aqueous reaction HOOCCOOH + W(O)2(OH)(OW(O)2(OH)) → W(O)2(OH)(OC(O)(C(O)(OH))) + W(O)2(OH)2, undissociated molecules at 1 mol/L in pure water, no explicit solvent | r2SCAN-D4/SMD//B3LYP-D4 (remark: checked against only a few measurements) | Gibbs energy of reaction at 25 °C: 33.9 kJ/mol
3C-SiC, Co dopant on a Si site, 3C polytype, charge 0, spin 1/2, about Cs symmetry, nucleus: Si with 4 C at 1.88 to 1.90 Å, 3.08 Å from the atom with the most spin, mean of 2 alike, the lower in isotropic coupling's size of 2 such | r2SCAN on HSE06 geometries | net spin on the atom (in its Voronoi cell): 0.002 electrons